When Cd4Fe2Se3Te3 [Pm] is calculated with DFT (PBE), the ⟨dNN⟩ (Fe site, 4-fold coordination) is 2.607 angstrom.